r2SCAN predicts that FePd5H in P3, #143 has a ΔE_f of -0.1 eV per atom.
r²SCAN+rVV10 gives BaInO2Cl in P4mm, #99 an average volume per atom of 21 Å^3/atom.
r2SCAN gives Co3Te8 in R-3, #148 a modulus of rigidity (G) of 43 GPa and an E-modulus of 103 GPa.
r2SCAN predicts that SrMn3O4 in I-42m, #121 has an average volume per atom of 13 Å^3/atom.
PBE gives Ta7N9 in P-6 a crystal density of 13.69 g/cm3, a decomposition energy ΔE_d (compound minus competing phases) of 9 meV/atom, a crystal binding energy relative to isolated atoms of 7.62 eV per atom and a DOS at E_F of 0.17 per eV per atom.
r²SCAN+rVV10 predicts that Ge2RuI6 in P2/m, #10 has a crystal density of 5.36 g/cm3, a decomposition energy ΔE_d (compound minus competing phases) of 49 meV/atom and a crystal binding energy relative to isolated atoms of 2.85 eV per atom.
PBE predicts that ReNF in I4/m, #87 has a crystal density of 8.79 g/cm3, a decomposition energy ΔE_d (compound minus competing phases) of 310 meV/atom, a crystal binding energy relative to isolated atoms of 5.31 eV per atom and a DOS at E_F of 0.14 per eV per atom.
PBE gives Cs3YF6 in Fm-3m, #225 a crystal density of 3.91 g/cm3, a decomposition energy ΔE_d (compound minus competing phases) of 31 meV/atom and a crystal binding energy relative to isolated atoms of 4.62 eV per atom.
PBE gives ErRhBe in Pnma, #62 an average volume per atom of 16 Å^3/atom.
r²SCAN+rVV10 gives CuSi2O5 in Cmc21, #36 (remark: the magnetic order is undecided) a site magnetic moment (max.) of 0.69 μ_B, a J_s of 0.11 T and an energy advantage of parallel spin alignment over the best alternative arrangement of -0.3 meV per magnetic atom.
r2SCAN gives ZrHg3SnTe in P4/nmm a modulus of rigidity (G) of 11 GPa and an E-modulus of 29 GPa.
evGW0 predicts that CdSiN2 in Pna21 has a calculated E_gap of 3.2 eV.
r2SCAN gives Ba2YCuO4 in P4/mmm a crystal density of 5.31 g/cm3 and a crystal binding energy relative to isolated atoms of 5.64 eV per atom.
r2SCAN gives Li3MgB2C2 in P3m1 a B_0 of 100 GPa.
r²SCAN+rVV10 gives Ag3ScCl6 in R-3, #148 an average volume per atom of 23 Å^3/atom.
r²SCAN+rVV10 predicts that lithium borocarbide in P63/mmc, #194 has a B_0 of 160 GPa.
r2SCAN predicts that SrMgSiO4 in P212121, #19 has an average volume per atom of 12 Å^3/atom.
HSE06 gives Rb2PdH4 in P42/mnm, #136 a ΔE_f of -0.3 eV per atom.
r2SCAN predicts that CsCl-type ScIr has a crystal density of 11.89 g/cm3, a decomposition energy ΔE_d (compound minus competing phases) of -122 meV/atom, a crystal binding energy relative to isolated atoms of 6.70 eV per atom and a DOS at E_F of 0.19 per eV per atom.
PBE gives NdScSe3 in Pnma (remark: 4f moments left out) a net magnetization of 0.0 Bohr magnetons per atom.
HSEsol predicts that MgZnS2 in R-3m has an average volume per atom of 17 Å^3/atom.
r2SCAN gives SrMn2Sb2 in P-3m1, #164 a calculated lowest direct bandgap of 1.27 eV.
r²SCAN+U fit to orders, Monte Carlo predicts that Mg2VWO6 in P1, #1 has a Curie temperature from exchange parameters fitted to energies of magnetic configurations of 62 K.
r2SCAN predicts that LaFeSi in P4/nmm, #129 has a B_0 of 63 GPa.